{"formula": "Cd3Zn4O7", "sg": "R3m", "xc": "r2SCAN+rVV10", "E_form [eV/atom]": -1.41}
{"formula": "Ti2MoC2Si", "sg": "P-6m2", "xc": "HSE06", "E_form [eV/atom]": -0.73}
{"formula": "NbW₂Ir₃", "sg": "P4/mmm", "xc": "HSE06", "remark": "doubtful: it includes the strain energy of another functional's geometry", "E_form [eV/atom]": -0.44}
{"formula": "GaAl₅P₅Sb", "sg": "P3m1", "xc": "PET-OMat-S (machine-learned potential)", "E_form [eV/atom]": -0.48}
{"formula": "PdNiCuAl", "sg": "I4̄m2", "xc": "TPSS", "E_form [eV/atom]": -0.48}
{"formula": "ZrRhPdAl", "sg": "I4̄m2", "xc": "HSE06", "remark": "doubtful: it includes the strain energy of another functional's geometry", "E_form [eV/atom]": -1.05}
{"formula": "Sr2CdSn3", "sg": "Cm", "xc": "PBEsol", "E_form [eV/atom]": -0.54}
{"formula": "KNaZn2Sb2", "sg": "P-3m1", "xc": "PBEsol", "E_form [eV/atom]": -0.32}